Computed values

r²SCAN predicts that KMnOF3 (space group Pbam, #55) has a magnetic moment of 0.50 μB per atom.
r²SCAN gives Hf2TiNb2N5 (space group R3m) (remark: doubtful) a density of states within about 0.2 eV of the Fermi level of 0.340 states/eV per atom.
GGA-PBE predicts that TiTaAl6 (space group P4/mmm, #123) (+1% biaxial strain in (001), no Poisson relaxation) has a density of states within about 0.2 eV of the Fermi level of 0.296 states/eV per atom, an energy relative to the unstrained cell of 2.879 meV/atom and a mean in-plane stress, positive in tension of 2.973 GPa.
PET-OMAD-S (machine-learned potential) gives spinel ZnIn2O4 (space group Fd-3m, #227) (uniaxial strain ε = +2% along [110]) an energy relative to the unstrained cell of 2.305 meV/atom and a uniaxial stress, positive in tension of 2.960 GPa.